First-principles data

- Ba2MgAg4In3 (P-4m2): DFT (r2SCAN) lightness in the CIE L*a*b* color space 85, CIELAB red-green coordinate a* -4, yellowness (b*) 7, CIELAB chroma 8
- hexagonal vanadium molybdenum silicide VMoSi (P-62m): DFT (r2SCAN) lightness in the CIE L*a*b* color space 80, CIELAB red-green coordinate a* 6, yellowness (b*) 4, CIELAB chroma 7
- orthorhombic Rh5GeSi2 (Pbam): DFT (r2SCAN) lightness in the CIE L*a*b* color space 79, CIELAB red-green coordinate a* 0.00, yellowness (b*) 3, CIELAB chroma 3
- hexagonal magnesium cobalt boride MgCo3B2 (P6/mmm): DFT (r2SCAN) lightness in the CIE L*a*b* color space 73, CIELAB red-green coordinate a* 6, yellowness (b*) 5, CIELAB chroma 8
- tetragonal intermetallic Pd5GaBi (P4/mmm): DFT (r2SCAN) lightness in the CIE L*a*b* color space 85, CIELAB red-green coordinate a* 0.00, yellowness (b*) 5, CIELAB chroma 5
- tetragonal Fe4Ni2GeSi (P-4m2): DFT (r2SCAN) lightness in the CIE L*a*b* color space 77, CIELAB red-green coordinate a* 3, yellowness (b*) 3, CIELAB chroma 4
- LuU4O4S5 (I4/mmm): DFT (r2SCAN) lightness in the CIE L*a*b* color space 54, CIELAB red-green coordinate a* -2, yellowness (b*) -4, CIELAB chroma 4
- orthorhombic scandium titanium nitride ScTi2N (Cmmm): DFT (r2SCAN) lightness in the CIE L*a*b* color space 78, CIELAB red-green coordinate a* 0.00, yellowness (b*) 12, CIELAB chroma 12
- rhombohedral gold tin telluride AuSn3Te4 (R3m): r2SCAN+rVV10 lightness in the CIE L*a*b* color space 83, CIELAB red-green coordinate a* -1, yellowness (b*) 2, CIELAB chroma 2
- Ca2IrZn (R3m): r2SCAN+rVV10 lightness in the CIE L*a*b* color space 76, CIELAB red-green coordinate a* 0.00, yellowness (b*) -3, CIELAB chroma 3
- LaNiAuAl5 (Imm2): DFT (r2SCAN) lightness in the CIE L*a*b* color space 82, CIELAB red-green coordinate a* -2, yellowness (b*) 1, CIELAB chroma 2
- Cu2TiTe3 (C2/m): DFT (r2SCAN) lightness in the CIE L*a*b* color space 71, CIELAB red-green coordinate a* 0.00, yellowness (b*) 1, CIELAB chroma 1
- tetragonal intermetallic WNiRhPt (I-4m2): DFT (r2SCAN) lightness in the CIE L*a*b* color space 82, CIELAB red-green coordinate a* 2, yellowness (b*) -5, CIELAB chroma 5
- rhombohedral intermetallic Sc2MgAu4Zn (R-3m): DFT (r2SCAN) lightness in the CIE L*a*b* color space 78, CIELAB red-green coordinate a* 8, yellowness (b*) 15, CIELAB chroma 17
- orthorhombic intermetallic Mg5ZrAu6 (Immm): DFT (r2SCAN) lightness in the CIE L*a*b* color space 89, CIELAB red-green coordinate a* -1, yellowness (b*) 5, CIELAB chroma 5
- La5RuTe2 (Pbam): r2SCAN+rVV10 lightness in the CIE L*a*b* color space 74, CIELAB red-green coordinate a* 0.00, yellowness (b*) 11, CIELAB chroma 11